First-principles data

| Formula | Symmetry | System | Method | Remark | Result | experiment |
|---|---|---|---|---|---|---|
| Pt$_{4}$NiAl$_{3}$ | P3m1 | - | MACE-MPA-0 (machine-learned potential) | - | bulk modulus 173 GPa | - |
| LaSiGeTaO$_{8}$ | I$\bar{4}$m2 | (100) in-plane biaxial strain of +1.5%, no out-of-plane cell relaxation | PBEsol | - | mean distance to the nearest neighbour 1.814 Å; shortest distance from O to its first shell of neighbours 1.681 Å; longest distance from O to its first shell of neighbours 1.783 Å | - |
| NbPt$_{3}$S$_{6}$Se$_{2}$ | P2/m | biaxial ε$_{∥}$ = -2%, (100) plane | optB88-vdW | doubtful | density of states within about 0.4 eV of the Fermi level 0.340 states/eV per atom; energy relative to the unstrained cell 7.477 meV/atom | - |
| ordered Si$_{1.5}$Ge$_{0.5}$C | I$\bar{4}$m2 | - | LDA | - | density of states within about 0.2 eV of the Fermi level 0.186 states/eV per atom | - |
| CuAl | Fd$\bar{3}$m | - | revPBE | - | calculated band gap 0.00 eV | CuAl (C2/m): band gap = 0 eV (metallic, no gap) |
| VReS₄ | - | ultrathin sheet, uniaxial strain of +4.5% parallel to the shortest primitive vector, no Poisson relaxation | HSE06 | - | calculated smallest direct gap 1.603 eV | - |
| Mg$_{3}$Cu$_{2}$O$_{4}$Cl$_{2}$ | I4/mmm | 3 GPa | PET-OMAD-S (machine-learned potential) | - | volume 11.9 Å³/atom | - |
| AlBNP | P3m1 | biaxial ε$_{∥}$ = -1%, (0001) plane | HSE06@PBE | - | calculated band gap 1.98 eV | - |